At the r²SCAN+rVV10//rev-vdW-DF2 level, conversion of the ring species cyclo[C(CH)CCCHCH(O)]* to cyclo[C(CH)CCCCH(O)]* with release of H* onto Ir(100) (remark: not checked against measurements) shows a reaction energy (each species adsorbed separately) of 0.29 eV. At the PBE0-D3(BJ) on r²SCAN+rVV10 geometries level, the reaction Ge-S + H2 → Ge-H + H-S of one molecule with one Ge-S bond in a-GeS₂ (breaking one 2.33 Å bond, chosen for its low saddle-point energy, between an attacked Ge with 4 S ligands and a leaving S linking 3 Ge at 76° and 81° to the bond) (remark: the same calculation in r2SCAN+rVV10 missed its lab check on reaction energies; a learned potential made the glass) shows a reaction energy (from the free gas and the empty glass, negative if favourable) of -0.47 eV.